crystal  space group  case  theory  remark  result
reaction RhCl(CO)(g) → RhCl(g) + CO(g)  -  -  r2SCAN-D4//ωB97X-D3(BJ)  not checked against measurements; a ground state's spin is unsure  energy required to break the bond at T = 0 K 2.37 eV
monoclinic HfO2  P21/c  Si on O's site, on the 4e site with 3 Hf + 1 O neighbours at a mean 2.19 Å  HSE06 hybrid DFT  -  shortest Si–Hf bond length, q = -4 2.43 angstrom; displacement of Si from the lattice site in charge state -4 1.32 angstrom
(11-20)-plane 180° domain wall of wz-InN  -  armchair inversion domain boundary, +2% biaxial strain perpendicular to the c axis  r2SCAN+rVV10  not checked against measurements; one structure has almost no gap; small changes of the gap are unreliable  theoretical bandgap (of a single domain, on the supercell's k-mesh) 0.12 eV; theoretical bandgap (with the walls, on the supercell's k-mesh) 0.01 eV; valence-band offset relative to a single domain 0.08 eV; conduction band edge relative to a single domain's -0.03 eV
amorphous oxide of In and Ga in the atomic ratio 1:1  -  Ga atom (bonded to 5 O; 3.87 Å from the defect) at an O vacancy holding two H (charge 0; as two H on metals; the missing O was bonded to 1 In and 2 Ga; nearest metals Ga at 1.9 Å, Ga at 2.0 Å, In at 2.2 Å, In at 3.2 Å and Ga at 3.2 Å)  HSE06 on r2SCAN geometries  such values missed their lab check; a learned potential made the glass  ⁷¹Ga quadrupole coupling constant (C_Q) 34.4 MHz
pristine Mo(110)  -  reaction Mo(CO)6 → Mo(CO)5* + CO* at a full inhibitor layer of butanoic acid (bound by nPrCOOH → C4H7O* + O* + ½ H2; 3.9 per nm²), less one molecule per cell,, 10 Pa gas pressure, 1.54 nm² cell  transition-state theory on rev-vdW-DF2//r2SCAN+rVV10  not checked against measurements; a higher saddle may lie on the way; from a constrained structure, not a true saddle; the product can fall back, so it assumes a further step that takes 1 s; with estimated vibrations  base-10 logarithm of the per-site net rate in s⁻¹ at 150 °C, assuming no competing reactions -2.3; base-10 logarithm of the per-site net rate in s⁻¹ at 250 °C, assuming no competing reactions -4.8; base-10 logarithm of the per-site net rate in s⁻¹ at 350 °C, assuming no competing reactions -6.4
native copper oxide modeled as Cu₂O(100) with 5.6 bridging OH nm⁻²  -  reaction C6H6N* + H2 → aniline + H* at a full inhibitor layer of aniline (bound by aniline + OH* → C6H6N* + H2O; 4.2 per nm²), supercell area of 1.43 nm²  r2SCAN+rVV10  -  final-state (FS) bond length of the new H–Cu bond 1.57 angstrom
SnCl₄ + Zn(C₂H₅)₂ → Sn(C₂H₅)Cl₃ + Zn(C₂H₅)Cl (gas-phase ligand exchange)  -  -  ωB97X-D3(BJ)  -  activation entropy ΔS‡ at 298 K and 1 bar for the singlet pathway from isolated reactants -180.9 J/(mol K); zero-point energy of the singlet transition state relative to the separated reactants 3.5 kJ mol⁻¹
amorphous InGaZnO₄ generated with a cooling rate of 270 K/ps  -  O atom (bonded to 1 In, 1 Ga and 1 Zn at 1.80 to 2.12 Å), quenched, defect-free, sample ID 2  r2SCAN meta-GGA  such values missed their lab check; a learned potential made the glass  NQCC C_Q for ¹⁷O 4.93 MHz; asymmetry η_Q of the quadrupole coupling tensor 0.67
TiSi₂  Fddd, #70  randomly located carbon interstitial defects (C_i), 11.9 defects per 100 lattice sites  DFT (PBEsol)  a cell changed shape, which a film might not allow  shortest C–C distance 2.93 angstrom; shortest C–Ti distance 2.00 angstrom; shortest C–Si distance 1.78 angstrom; shortest Ti–Ti distance 2.90 angstrom; shortest Ti–Si distance 2.38 angstrom; shortest Si–Si distance 2.37 angstrom
H₂SO₄-promoted Si–N hydrolysis of the silicon nitride model cluster Si(NH₂)₂F-NHSiH₃ in water  -  3 additional explicit water molecules, 1 M preassociated etchant, associative pathway  ωB97M-V/SMD//B3LYP-D4  this method missed its lab check  complexation free energy at 25 °C (reactant complex minus separated reactants) 3.8 kJ mol⁻¹; ΔG(INT1, adduct) at 25 °C relative to separated reactants -35.1 kJ mol⁻¹; Gibbs free energy of TS2 (2 H transfers) relative to the separated reactants at 25 °C -22.4 kJ mol⁻¹; ΔG(separated reactants → adduct Int2) at 25 °C -63.7 kJ mol⁻¹; relative Gibbs energy of the third transition state (Si-O bond formation, 25 °C, separated reactants = 0) -56.6 kJ mol⁻¹; relative Gibbs energy of intermediate 3 (adduct, 25 °C, separated reactants = 0) -70.6 kJ mol⁻¹
B at the coincidence boundary between Mo (110) and TiN (001)  -  area per solute 0.84 nm², supercell with 12:10 surface cells, rotation angle 26.2°, in-plane strains in TiN of -1.9% and -4.1%  RPBE  the same calculation in r2SCAN missed its lab check; an idealized interface, with no sites tried inside the TiN; the fracture surfaces are metastable  Rice-Wang ΔW_sep per solute, solute retained on the cleaved TiN surface (< 0 embrittling) 4.09 eV
amorphous oxide with a metal composition of In:Ga:Zn = 2:1:3  -  O atom (bonded to 1 Ga and 3 Zn; 3.46 Å from the defect) at interstitial H (charge -1; as H on metal; nearest metals Zn at 1.6 Å, Zn at 1.9 Å, Zn at 2.8 Å, Zn at 3.0 Å and In at 3.1 Å)  r2SCAN meta-GGA  not checked against measurements; a learned potential made the glass; the structure isn't a minimum in HSE06; usually not the lowest form at this charge; without the cell's charged background, about 0.2 eV higher per unit of positive charge; with the core hole its sign may differ  O 1s binding energy shift in the initial-state approximation, relative to the O mean in the pristine film 0.41 eV; initial-state O 1s core-level binding energy shift relative to the same atom in the defect-free structure 0.24 eV
the aqueous equilibrium [Co(H2O)6]²⁺ + C2H2N3⁻ ⇌ [Co(C2H2N3)(H2O)5]⁺ + H2O  -  ligand, in any protonation state: 1,2,4-triazole  PBE0-D3(BJ)/SMD//B3LYP-D4 with 12 explicit outer waters  the same calculation in ωB97M-V/SMD missed its lab check; the method's mean absolute error on like measurements is 2.2 log units  lg K for complex formation at 25 °C 7.0
α-cristobalite SiO₂(101) surface with 4.9 F atoms per nm²  -  adsorbed atomic O, surface concentration Γ = 0.61 nm⁻²  r2SCAN on r2SCAN+rVV10 geometries  a bond of the surface opens  adsorption-induced vacuum level shift ΔE_vac (relative to the surface without adsorbate) 0.04 eV
pristine W(110)  -  reaction [S]* + MoCp2H2 → H* + [S]MoH(C5H5)2* (MoCp2H2 = bis(cyclopentadienyl)dihydridomolybdenum) at a full inhibitor layer of butanethiol (bound by BuSH → C4H9* + S* + ½ H2; 2.7 per nm²), supercell area of 1.48 nm²  r2SCAN+rVV10  not checked against measurements; a spectator ligand has slipped on or left its metal  ΔE_TS (vs. separated reactants) 2.26 eV; barrier height measured from the adsorbed state 2.98 eV
polar Pca2₁ phase of ZrO₂ with 3.12 cat.% Be and compensating vacancies on 1.56% of O sites  -  zero stress, single Zr₃₁BeO₆₃ SQS, single domain, axis 1 ∥ long axis, axis 3 ∥ P (fluorite reference)  r2SCAN meta-GGA  not checked against measurements  piezoelectric stress constant e33 -2.13 C/m²; piezoelectric stress constant e31 -1.77 C/m²; piezoelectric stress constant e32 -2.21 C/m²; piezoelectric stress constant e15 -0.06 C/m²; piezoelectric stress constant e24 0.73 C/m²
polar Pca2₁ phase of ZrO₂ with 18.8 cat.% Sb and compensating vacancies on 4.69% of O sites  -  stress-free, single Zr₂₆Sb₆O₆₁ special quasirandom structure, lowest-barrier path found without constraints for polarization reversal in 32 formula units  HSE06 on r2SCAN+rVV10 geometries  -  theoretical bandgap (at the transition state) 3.20 eV
interstitial molecular O₂ in amorphous indium zinc oxide (In:Zn = 1:2)  -  at the edge of a void, settling at charge 0 as a triplet O₂ molecule attached by a 2.62 Å O–In bond, the remaining O having zero metal coordination  HISS  a learned potential made the glass; not checked against measurements, and a related check on crystals missed; one site in one model  correlation energy U including structural relaxation 0.40 eV
gaseous GaMe(OSiMe3)  -  name: methyl(trimethylsiloxo)gallium  ωB97M-V//ωB97X-D3(BJ)  not checked against measurements  IP_vert 7.53 eV; adiabatic IP 6.29 eV; EA (vertical) 1.11 eV; adiabatic electron affinity (AEA) 1.62 eV; anion vertical electron detachment energy (VEDE) 1.97 eV
amorphous oxide with a metal composition of In:Ga:Zn = 2:1:2  -  O atom (bonded to 1 In, 1 Ga and 2 Zn; to 1 In, 1 Ga and 1 Zn without the defect; 3.08 Å from the defect) at an O vacancy holding two H (charge 0; as two H on metals; the missing O was bonded to 2 In, 1 Ga and 1 Zn; nearest metals Zn at 1.9 Å, In at 2.2 Å, Ga at 2.3 Å, In at 2.6 Å and Zn at 3.1 Å)  HSE06 on r2SCAN geometries  such values missed their lab check; a learned potential made the glass; includes a lasting rearrangement of the glass  NQCC C_Q for ¹⁷O 3.40 MHz
wurtzite Al₀.₇₅Sc₀.₂₅N with 8.33% of the anions replaced by As  -  zero external stress, random alloy modelled by one Al₃₆Sc₁₂N₄₄As₄ SQS, no domain walls  r2SCAN+rVV10  this method missed its lab check  piezoelectric coefficient d33 12.9 pm/V; piezoelectric coefficient d31 -4.4 pm/V; piezoelectric coefficient d15 -2.2 pm/V; substrate-clamped piezoelectric response d33,f along c 8.99 pm/V
4H-SiC  P6₃mc, #186  carbon divacancy, hk configuration on C sites, total magnetic moment 1 μ_B for q = +3 and 0 μ_B for q = +2  r2SCAN meta-GGA  the pair isn't bound at some charges; such energies were too low in their lab check  vertical emission energy for radiative capture of an electron by the defect in charge state +3 1.91 eV; Franck-Condon photoionization energy for hole release from charge +3 0.70 eV
SiO2 on the polar faces of 4H-SiC (model 3)  -  O atom (bonded to 2 Si at 1.62 to 1.63 Å with an angle of 125°; 5.0 Å into the amorphous SiO2 from the interface at the Si face (0001) of 4H-SiC) in a stack  PBEsol ΔSCF on HSE06 geometries  atoms' shifts narrowly missed their lab check; one small model of the interface  O 1s core-level shift with respect to the mean binding energy in the a-SiO₂ interior -0.16 eV; initial-state O 1s CLS (vs. a-SiO₂ interior average) -0.09 eV; final-state contribution to the O 1s core-level shift relative to the mean line inside the amorphous SiO₂ -0.07 eV
c-Si  -  hafnium at an interstitial site, charge +2, spin 1, about C3v symmetry, nucleus: Si with 4 Si at 2.35 to 2.36 Å, 4.53 Å from the atom with the most spin, mean of 6 alike  r2SCAN on HSE06 geometries  the ground state is unsure; the isotropic part lacks core polarization  isotropic ²⁹Si hyperfine parameter A_iso -9.42 MHz; anisotropic HF interaction constant b for ²⁹Si (defined by A∥ = a + 2b) -0.18 MHz